Task: estimate the rev-vdW-DF2 result for adsorbed CH3C(CH)NC(CH3)(O)NC(CH2)CH2 on Cu(111).
Answer: d_min(C–Cu), adsorbate C to surface Cu 1.99 Å, d_min(N–Cu), adsorbate N to surface Cu 1.94 Å, d_min(O–Cu), adsorbate O to surface Cu 2.00 Å, r_max(C–C), adsorbate-internal bonds 1.53 Å, max. C-N bond length (adsorbate) 1.48 Å and r(C–O) within the adsorbate 1.42 Å